Computed values

Calculations on HfCl4 adsorbed on a full inhibitor layer of pyrrole (bound by pyrrole → C4H4N* + ½ H2; 4.7 per nm²) on clean W(110) (surface cell area 1.48 nm²) with transition-state theory on r2SCAN+rVV10 (remark: not checked against measurements; with estimated vibrations) yield an activation energy for molecular desorption from the Arrhenius equation at 250 °C of 0.53 eV, a lg(A/s⁻¹) for desorption of the undissociated molecule, T = 250 °C of 16.5, a 150 °C rate constant for desorption as the intact molecule, as log10(k/s⁻¹) of 10.1, a 250 °C rate constant for desorption as the intact molecule, as log10(k/s⁻¹) of 11.3 and a 350 °C rate constant for desorption as the intact molecule, as log10(k/s⁻¹) of 12.2.